First-principles data

* La7Ag [Fm-3m, #225]: r²SCAN nearest neighbours (La–Ag) 3.62 Å, nearest neighbours (La–La) 3.62 Å
* Sr2AgOsO6 [P-1, #2]: r²SCAN nearest neighbours (Os–O) 1.86 Å, nearest neighbours (Ag–O) 2.22 Å, nearest neighbours (Sr–O) 2.49 Å
* C6H6AsBrO3 [P2_1/c, #14]: r²SCAN+rVV10 nearest neighbours (H–O) 1.01 Å, nearest neighbours (C–H) 1.08 Å, nearest neighbours (C–C) 1.39 Å, nearest neighbours (As–O) 1.66 Å, nearest neighbours (C–Br) 1.90 Å
* MgMn3TiO8 [Cm, #8]: r²SCAN+U nearest neighbours (Mn–O) 1.87 Å, nearest neighbours (Ti–O) 1.89 Å, nearest neighbours (Mg–O) 1.97 Å
* Nb3MnGa2C2 [P3m1, #156]: r²SCAN nearest neighbours (Mn–C) 2.08 Å, nearest neighbours (Nb–C) 2.16 Å, nearest neighbours (Mn–Ga) 2.68 Å, nearest neighbours (Nb–Ga) 2.81 Å
* Sc2CoAu [P4/mmm]: r²SCAN nearest neighbours (Sc–Co) 2.75 Å, nearest neighbours (Sc–Au) 2.92 Å
* Zr3GeAs2 [Immm]: r²SCAN nearest neighbours (Zr–Ge) 2.72 Å, nearest neighbours (Zr–As) 2.73 Å
* As4O5Cl2 [P21/c]: r²SCAN+rVV10 nearest neighbours (As–O) 1.75 Å, nearest neighbours (As–Cl) 2.28 Å